Computed values

With r²SCAN on HSE06 geometries, we obtain for interstitial Cu in monoclinic HfO2 (P21/c) (charge +2, spin 1/2, about Ci symmetry, nucleus: O with 1 Cu at 1.91 Å and 3 Hf at 2.15 to 2.21 Å, 1.91 Å from the atom with the most spin, mean of 2 alike) (remark: in a test radical the isotropic part was over 25% off the all-electron value) an a_iso(¹⁷O) of -43.3 MHz and an A_dip(¹⁷O) (A∥ = A_iso + 2A_dip) of -18.4 MHz. With r²SCAN on HSE06 geometries, we obtain for Ni(Ga) in monoclinic Ga2O3 (charge 0, spin 1/2, on the Ga site with 6 O at a mean 2.00 Å, about C1 symmetry, nucleus: O with 2 Ga at 1.85 to 1.96 Å and 1 Ni at 1.91 Å, 1.91 Å from the atom with the most spin) (remark: in a test radical the isotropic part was over 25% off the all-electron value) an a_iso(¹⁷O) of -17.4 MHz and an A_dip(¹⁷O) (A∥ = A_iso + 2A_dip) of 1.39 MHz. Calculations on N on O's site next to interstitial F in alpha-quartz SiO2 (P3221) (charge +1, spin 1/2, about C1 symmetry, nucleus: O with 2 Si at 1.58 to 1.63 Å, 2.73 Å from the atom with the most spin) with r²SCAN on HSE06 geometries (remark: in a test radical the isotropic part was over 25% off the all-electron value) yield an a_iso(¹⁷O) of -1.79 MHz and an A_dip(¹⁷O) (A∥ = A_iso + 2A_dip) of -5.17 MHz. With DD-PBE0 on HSE06 geometries, we obtain for Ti(Hf) in ZrHfO4 (Pc, no. 7) (polar orthorhombic phase, Hf and Zr in alternate (001) planes, charge -1, spin 1/2, about C1 symmetry, nucleus: O with 2 Zr at 2.12 to 2.24 Å, 1 Ti at 2.14 Å and 1 Hf at 2.21 Å, 2.14 Å from the atom with the most spin) an a_iso(¹⁷O) of 2.22 MHz, an A_dip(¹⁷O) (A∥ = A_iso + 2A_dip) of -1.86 MHz, a nuclear quadrupole coupling constant of ¹⁷O of -0.76 MHz and a Voronoi atomic spin population ρ of 0.016 electrons. With HSE06 hybrid DFT, we obtain for Va(Y) in cubic Y2O3 (Ia-3, no. 206) (charge -2, spin 1/2, on the Y site with 6 O at a mean 2.28 Å, about C1 symmetry, nucleus: O with 4 Y at 2.27 to 2.37 Å, 2.76 Å from the atom with the most spin) (remark: this charge is never the stable one) an a_iso(¹⁷O) of -6.07 MHz, an A_dip(¹⁷O) (A∥ = A_iso + 2A_dip) of -7.37 MHz, a nuclear quadrupole coupling constant of ¹⁷O of -0.54 MHz, a nuclear quadrupole coupling asymmetry η of 0.61, a Voronoi atomic spin population ρ of 0.040 electrons and a s-orbital spin population in the atom's PAW sphere of 0.001 electrons. Calculations on the (H(i)–Va(Zn)) defect complex in ZnGaInO4 (P2/m, no. 10) (Ga and Zn ordered in rows, charge 0, spin 1/2, about C1 symmetry, nucleus: O with 1 Ga at 1.94 Å and 3 In at 2.21 to 2.23 Å, 2.67 Å from the atom with the most spin) with HSE06 hybrid DFT (remark: this charge is never the stable one) yield an a_iso(¹⁷O) of -5.71 MHz, an A_dip(¹⁷O) (A∥ = A_iso + 2A_dip) of -7.20 MHz, a nuclear quadrupole coupling constant of ¹⁷O of -1.56 MHz, a nuclear quadrupole coupling asymmetry η of 0.70, a Voronoi atomic spin population ρ of 0.038 electrons and a s-orbital spin population in the atom's PAW sphere of 0.001 electrons. With DD-PBE0 on HSE06 geometries, we obtain for H(i) in zircon-type HfSiO4 (charge 0, spin 1/2, about C2 symmetry, nucleus: O with 1 Si at 1.64 Å and 2 Hf at 2.14 to 2.21 Å, 2.04 Å from the atom with the most spin, mean of 2 alike) (remark: this charge is never the stable one) an a_iso(¹⁷O) of -42.1 MHz, an A_dip(¹⁷O) (A∥ = A_iso + 2A_dip) of -10.9 MHz and a Voronoi atomic spin population ρ of 0.061 electrons. Calculations on In(Al) in alpha-Al2O3 (charge -1, spin 1/2, about C3 symmetry, nucleus: O with 3 Al at 1.80 to 1.90 Å and 1 In at 2.10 Å, 2.1 Å from the atom with the most spin, mean of 3 alike) with DD-PBE0 on HSE06 geometries (remark: this charge is never the stable one) yield an a_iso(¹⁷O) of -152 MHz, an A_dip(¹⁷O) (A∥ = A_iso + 2A_dip) of -16.4 MHz and a Voronoi atomic spin population ρ of 0.110 electrons. With r²SCAN on HSE06 geometries, we obtain for Cu(Ti) in rutile TiO2 (charge +2, spin 5/2, about C1 symmetry, nucleus: O with 1 Cu at 1.97 Å and 2 Ti at 2.13 to 2.16 Å, 1.97 Å from the atom with the most spin, mean of 3 alike) (remark: a lower, rearranged state exists; in a test radical the isotropic part was over 25% off the all-electron value) an a_iso(¹⁷O) of -29.2 MHz and an A_dip(¹⁷O) (A∥ = A_iso + 2A_dip) of -21.6 MHz. Calculations on N on O's site next to interstitial H in monoclinic ZrO2 (P21/c) (charge +1, spin 1/2, on the O site with 3 Zr at a mean 2.09 Å, about C1 symmetry, nucleus: O with 3 Zr at 2.07 to 2.15 Å, 2.67 Å from the atom with the most spin) with r²SCAN on HSE06 geometries (remark: this charge is never the stable one; in a test radical the isotropic part was over 25% off the all-electron value) yield an a_iso(¹⁷O) of -3.96 MHz and an A_dip(¹⁷O) (A∥ = A_iso + 2A_dip) of -3.57 MHz. With PBEsol on HSE06 geometries, we obtain for the (H(i)–H(i)) defect complex in sinoite (Si2N2O) (charge +1, spin 1/2, about C1 symmetry, nucleus: O with 2 Si at 1.62 to 1.63 Å, 2.42 Å from the atom with the most spin) (remark: this charge is never the stable one) an a_iso(¹⁷O) of -15.6 MHz, an A_dip(¹⁷O) (A∥ = A_iso + 2A_dip) of -4.43 MHz, a nuclear quadrupole coupling constant of ¹⁷O of -4.96 MHz and a Voronoi atomic spin population ρ of 0.026 electrons. With PBEsol on HSE06 geometries, we obtain for the (Va(O)–Va(O)) defect complex in alpha-quartz GeO2 (charge +1, spin 1/2, about C1 symmetry, nucleus: O with 2 Ge at 1.73 to 1.76 Å, 3.47 Å from the atom with the most spin) (remark: this charge is never the stable one) an a_iso(¹⁷O) of -25.3 MHz, an A_dip(¹⁷O) (A∥ = A_iso + 2A_dip) of -8.28 MHz, a nuclear quadrupole coupling constant of ¹⁷O of -7.03 MHz and a Voronoi atomic spin population ρ of 0.051 electrons. With PBEsol on HSE06 geometries, we obtain for Cu(Zn) in wurtzite ZnO (charge 0, spin 1/2, about Cs symmetry, nucleus: O with 3 Zn at 1.96 to 1.98 Å and 1 Cu at 1.99 Å, 1.99 Å from the atom with the most spin, mean of 2 alike) (remark: not a gapped ground state in this method; its structure isn't quite that of the measured centre) an a_iso(¹⁷O) of -6.24 MHz, an A_dip(¹⁷O) (A∥ = A_iso + 2A_dip) of -7.93 MHz and a Voronoi atomic spin population ρ of 0.054 electrons. With HSE06 hybrid DFT, we obtain for the (Va(Si)–O(C)) defect complex in zinc-blende SiC (3C polytype, charge -1, spin 1/2, about Cs symmetry, nucleus: O with 3 Si at 1.83 Å, part of the defect, 3.5 Å from the atom with the most spin) an a_iso(¹⁷O) of 2.79 MHz, an A_dip(¹⁷O) (A∥ = A_iso + 2A_dip) of -0.30 MHz, a nuclear quadrupole coupling constant of ¹⁷O of 7.26 MHz, a nuclear quadrupole coupling asymmetry η of 0.01 and a Voronoi atomic spin population ρ of 0.001 electrons.